First-principles data

Crystal; System; Method; Remark; Si-H distance in the transition state (breaking bond) [Å]; Net Bader charge on the adsorbate in the transition state [e]; Zero-point correction to the forward barrier [eV]
elementary step Si3H8* → SiH3SiHSiH3* + H* on the Si termination of Mo3Si(110) at 17.0 nm⁻² O precoverage; simulation cell of 1.35 nm² in the surface plane; rev-vdW-DF2; "the layer has a lower arrangement that the search missed; the saddle has no imaginary mode on a rigid slab; the surface itself rearranges; counts from the reactant's rearranged layer; the top may be too high, as its layer is in a higher form than the reactant's; the search may have missed a lower arrangement of the layer; may include a further rebuilding of the surface"; 2.15; -0.44; -0.04